First-principles data

In4AlAs2Sb3 in R3m, (11-20) surface, 9.0 Å film by DFT-PBE => ⟨dNN⟩ 2.693 Å, slab thickness between the outermost nuclei 7.764 Å, minimum distance between any two atoms 2.655 Å
STeTi in P3m1, No. 156, freestanding sheet, 2 layers by r²SCAN+D3(BJ) => cleavage energy 0.42 J/m2
Sc, (111)-oriented slab, about 8 Å thick, with Zr for the outermost Sc by MS2 => WF 4.30 eV
C6Si5Sn in P3m1, No. 156, C_Si⁰ center (site 4 of 5), 48-atom cell, from the pure elements by PBE+D3 (remark: doubtful: it includes the strain energy of another functional's geometry) => defect formation enthalpy ΔHf 4.12 eV